a single C adatom on Mo(100) / GGA-PBEsol (remark: probably depends on the cell's size) / d$_{TS}$(ad–Mo), shortest, lowest-barrier hop 1.96 Å / h$_{TS}$ of the easiest hop (zero at the clean surface's outermost atom) 0.35 Å / Bader charge at the saddle point of the lowest-barrier hop -1.15 e / adatom local spin magnetic moment, magnitude, by Hirshfeld analysis at the saddle of the minimum-barrier hop 0.00 Bohr magnetons